Calculated properties

r2SCAN+rVV10 run on BiSF in R3̄m, rhombohedral finished: magnetic moment = 0.00 μB per atom